DFT results

With DFT (r2SCAN), we obtain for FeRuSi$_{2}$ [Pmma, #51] a shortest Fe–Si bond length of 2.34 Å and a shortest Ru–Si bond length of 2.46 Å.